Computed values

fluorinated wurtzite ZnO(10-10), with 11.9 F per nm², band of the symmetric Zn-F stretch of F bonded to two Zn (4 modes per cell), 1.3 nm² cell by rev-vdW-DF2 (remark: such values missed their lab check in r2SCAN+rVV10) → intensity-weighted ⟨ν̃_harm⟩ 423 1/cm
rutile GeO2, Si on the Ge site adjacent to a vacant Ge site, charge -2, spin 1, about C1 symmetry, nucleus: O with 2 Ge at 1.77 to 1.78 Å, 2.91 Å from the atom with the most spin by r²SCAN on HSE06 geometries (remark: the sign means little, as η is near 1) → ¹⁷O NQCC -6.49 MHz
wurtzite AlN in P63mc, Ti on Al's site, charge 0, spin 1/2, about Cs symmetry, nucleus: Al with 4 N at 1.87 to 1.90 Å, 3.13 Å from the atom with the most spin, mean of 2 alike by DFT-HSE06 (remark: the isotropic part lacks core polarization) → principal ²⁷Al hyperfine coupling of smallest magnitude 9.29 MHz, intermediate-magnitude principal value of the ²⁷Al hyperfine tensor 9.68 MHz, principal ²⁷Al hyperfine coupling of largest magnitude 12.4 MHz
chlorine-terminated (101) surface of α-cristobalite SiO2 with 4.9 Cl atoms/nm², Al atom (in C2H6Al; bonded to 2 C, and to Cl of the surface) of reacted AlMe3 (split into C2H6AlCl (with Cl from the slab, with no bond to the surface) and CH3 (on Si)), coverage 0.61 per nm² by r²SCAN ΔSCF on r²SCAN+rVV10 geometries (remark: not checked against measurements; other products may be lower) → ΔBE(Al 2p3/2) vs. Al bonded to 3 C in AlMe3(g) 0.03 eV, initial-state component of the Al 2p3/2 core-level shift (CLS) with respect to Al bonded to 3 C in the free AlMe3 molecule 0.91 eV, final-state term of the Al 2p3/2 CLS (total minus initial-state part) relative to Al bonded to 3 C in gaseous AlMe3 -0.88 eV
N absorbed interstitially just beneath the RhAl(110) surface with Al/Rh termination, the most weakly bound atom of an adsorbed layer of 5.3 N atoms/nm² (4 per cell), with the others left on the surface, most stable site 2.15 to 4.3 Å deep by rev-vdW-DF2 → largest atomic displacement in the host lattice caused by all the cell's nitrogen atoms together 0.64 Å, substrate deformation energy per supercell caused by all its N atoms 2.22 eV
zircon-type ZrSiO4, Cr on the Zr site by DD-RSH-CAM (remark: less sure for a partly filled d or f shell; the carriers may be the host's own; a charge may not be stable; this method missed its lab check) → trap level E_t − E_v (+2/+1) 0.50 eV, trap depth E_c − E_t (+2/+1) 7.50 eV
amorphous oxide of In and Zn in the atomic ratio 2:1, In atom (bonded to 4 O; 2.90 Å from the defect) at interstitial H (charge -1; as a hydroxyl; nearest metals Zn at 2.1 Å, Zn at 2.4 Å, In at 2.7 Å, In at 2.8 Å and In at 2.9 Å) by DFT-r2SCAN (remark: such values missed their lab check, which had only other elements; a learned potential made the glass; it may ionize in a larger cell; metals trap two of the electrons, and in HSE06 such forms are almost never as stable as charge +1) → ¹¹⁵In NQCC (C_Q) -350 MHz, quadrupolar asymmetry 0.47
the reaction RuCl4* → RuCl3* + Cl* on Al-terminated RuAl(100) precovered with 4.7 C2H5 per nm², 1.07 nm² cell by RPBE//rev-vdW-DF2 (remark: the layer rearranges into a higher form than its reference, and a lower one may exist; the barrier may be too high, as the path starts above the reactants' lowest state) → reaction barrier measured from the adsorbed reactant 0.21 eV
wurtzite Al0.75Sc0.25N with Mg on 8.33% of the cation sites and Ti on 8.33% of the cation sites, stress-free, one quasi-random Al28Sc12Ti4Mg4N48 cell, uniform polarization reversal through the layered hexagonal structure by DFT-r2SCAN (remark: not checked against measurements) → ferroelectric switching energy barrier 64.4 meV per formula unit, E_reversed − E_initial (dopants fixed in place) 11.2 meV per formula unit, c-axis spontaneous polarization, half the polarization change on switching 109.5 μC/cm2
Ga1 N1, W on the Ga site, charge +1, 2 unpaired electrons by PBEsol (partly with r²SCAN force constants) + T-matrix (remark: not checked against measurements; the defect's scattering is probably a little low; a charged defect's resonance can depend on the cell's size; leaves out scattering by the defect's spin or reorientation; from a small supercell, whose images affect the defect strongly) → lowest-lying phonon scattering resonance frequency, phase-shift derived, sharp or broad 2.2 THz
HfB2 in P6/mmm, Ta migration by the interstitial mechanism by DFT-r2SCAN (remark: not checked against measurements) → true interstitial energy above the ground-state configuration on a host lattice site 0.00 eV
alpha-Al2O3, Si on the Al site adjacent to Zr on the Al site, charge -2, atom: Al with 3 O at 1.79 Å, 2.4 Å from the defect by DFT-r2SCAN → Al Bader charge q (ground state) 2.38 e, defect-induced change in the Bader charge on aluminum -0.13 e
amorphous In-Ga-Zn-O (In:Ga:Zn = 1:3:2), O atom (bonded to 1 In, 2 Ga and 1 Zn; to 1 In and 2 Ga without the defect; 3.35 Å from the defect) at an O vacancy (charge 0; the missing O was bonded to 1 In and 2 Zn; nearest metals Zn at 1.8 Å, In at 1.8 Å, Zn at 1.8 Å, In at 3.4 Å and In at 3.4 Å) by DFT-r2SCAN (remark: not checked against measurements; a learned potential made the glass; with the core hole its sign may differ) → O 1s BE shift (initial state only) vs. mean O BE of the defect-free film -0.03 eV, O 1s binding energy shift without final-state effects, relative to the same atom in the absence of the defect -0.10 eV
Ir in Fm-3m, cleavage through a sheet of Ca on Ir sites in the (111) plane, 3.91 Ca per nm² or 1 per 4 primitive cells of the plane, neutral cell, cut between atomic planes 2.22 Å apart by DFT-r2SCAN → ideal work of separation (rigid, fully separated) 4.763 J/m2
single W adatom on the Cu_0.75Ir_0.25 top layer of Cu(111) by r²SCAN+rVV10 (remark: not checked against measurements; a lower route may have been missed; the adatom is metastable, as it's lower once it enters or rearranges the surface; it may sink or react before it hops; the added element's arrangement is assumed) → adatom migration barrier for hopping in the most favourable direction 0.468 eV, E_exch, barrier for swapping with a top-layer atom 0.808 eV
AlN, layered hexagonal, buckling suppressed by constraint, cation-site dopants Ga (8.33%) and Y (8.33%), stress-free, one quasi-random Al40Ga4Y4N48 cell by DFT-PBEsol (remark: not checked against measurements) → ΔE vs. wurtzite (B4) 207.5 meV per formula unit
NiCl2(10-14), ligand transfer Cl* + Ga(CH3)3 → CH3* + GaCl(CH3)2, which hands CH3 to a top Ni atom (originally bonded to 5 Cl), 1.44 nm² cell by RPBE//r²SCAN+rVV10 (remark: not checked against measurements) → initial-state adsorption energy E_ads (negative values indicate binding) 0.41 eV, reaction energy ΔE = E(separated products) − E(separated reactants), lowest-energy surface structure found 0.74 eV
Ti in P63/mmc, Os diffusing by the vacancy mechanism, on Ti's site, paired with a vacancy of Ti by PBEsol on r²SCAN geometries (remark: the same calculation in r2SCAN missed its lab check on differences between solutes; a lower path may be missing) → activation energy for diffusion including vacancy formation, thermal equilibrium vacancies 2.83 eV, extrinsic diffusion activation energy (fixed vacancy concentration) 0.61 eV
bare NiSi (010) substrate (Pnma axes, b < a, c), Cl atom (in Cl4W; bonded to W, and to Si of the surface) of reacted WCl5 (split into Cl4W (on Ni and Si) and Cl (on Si)), coverage 0.89 per nm² by r²SCAN ΔSCF on r²SCAN+rVV10 geometries (remark: not checked against measurements; the thin slab distorts; the surface is metastable, as it has a lower form; other products may be lower) → Cl 2p3/2 binding energy shift relative to Cl bonded to H in gas-phase HCl (work function of the adsorbate-free surface added) -3.56 eV, Cl 2p3/2 BE shift, initial-state part (adsorbate-free surface WF added, reference: Cl bonded to H in gas-phase HCl) 0.43 eV, Cl 2p3/2 BE shift due to final-state effects, referenced to Cl bound to H in HCl vapor (WF of the adsorbate-free surface added to the BE) -3.99 eV
bare monoclinic-phase HfO2 (001) substrate, B atom (in BF2; bonded to 2 F, and to 2 O of the surface) of reacted BF3 (split into BF2 (on Hf and O) and F (on Hf)), coverage 0.95 per nm² by r²SCAN ΔSCF on r²SCAN+rVV10 geometries (remark: not checked against measurements; the surface is metastable, as it has a lower form; other products may be lower) → XPS chemical shift of B 1s vs. B bonded to 3 F in BF3(g) -3.70 eV, initial-state contribution to the boron 1s chemical shift from boron with 3 bonded fluorine neighbours in BF3 vapour -0.86 eV, B 1s core-level shift minus its initial-state part, relative to B bonded to 3 F in gas-phase BF3 -2.84 eV
amorphous oxide of Ga and Zn in the atomic ratio 5:1, Ga atom (bonded to 4 O and 1 H; to 5 O without the defect; 1.74 Å from the defect) at an O vacancy holding two H (charge 0; as two H on metals; the missing O was bonded to 3 Ga; nearest metals Ga at 1.7 Å, Ga at 1.9 Å, Ga at 2.1 Å, Zn at 2.9 Å and Ga at 3.0 Å) by HSE06 on r²SCAN geometries (remark: such values missed their lab check; a learned potential made the glass; the sign means little, as η is near 1) → C_Q(⁷¹Ga) 21.7 MHz
β-Si3N4, Si-on-N antisite adjacent to Ti on the Si site, charge +3, spin 1, on the N site with 3 Si at a mean 1.74 Å, about Cs symmetry by DD-PBE0 on HSE06 geometries → sum of N atomic spin populations 0.14 electrons, sum of Si atomic spin populations 0.14 electrons, sum of Ti atomic spin populations 1.73 electrons
Br/Ge(100)-(2×1) with Br-Ge-Ge-Br dimers, etch step (*Ge)GeBr3 + HBr(g) → *GeH + GeBr4(g) (HBr breaking the last Ge-Ge back bond; once the site has reacted with 2 HBr), 1.28 nm² cell by r²SCAN+rVV10 (remark: includes the strain of a crowded layer; the saddle covers only a later part of the step) → Ge-Br distance at the transition state (a bond that the reaction forms) 3.14 Å, Ge-H distance at the transition state (a bond that the reaction forms) 1.74 Å, scissile Br–H bond length in the transition structure 1.75 Å, TS bond distance of the Ge–Ge bond cleaved in the reaction 5.56 Å
V2AlC in P63/mmc, Fe on C's site by RPBE on r²SCAN geometries (remark: not checked against measurements) → heat of solution of iron (references: bulk Fe, diamond-phase carbon) 4.42 eV